Simulation summary

We ran HISS on V_O + N near the interface of a-SiO$_{2}$ on a-InGaZnO$_{4}$ (1.2 Å into the a-InGaZnO$_{4}$ from interface 2) (remark: one site in one model; an unsure charge correction; not checked against measurements) and found that its energy required to remove the N atom to a free neutral atom at fixed defect charge -1 is 6.03 eV.